Computed values

crystal	functional	result
CO on θ-CuAl2(101), Al/Cu termination	rev-vdW-DF2	closest C(ads)–Al(surf) contact 2.04 angstrom; closest C(ads)–Cu(surf) contact 2.21 angstrom; closest O(ads)–Al(surf) contact 1.88 angstrom; intra-adsorbate C–O bond length 1.32 angstrom
CH3CC adsorbed on Al-terminated D023-ZrAl3(110)	rev-vdW-DF2	closest C(ads)–Al(surf) contact 1.97 angstrom; closest C(ads)–Zr(surf) contact 2.31 angstrom; length of the longest C-C bond within the adsorbed species 1.50 angstrom; intra-adsorbate C–H bond length 1.10 angstrom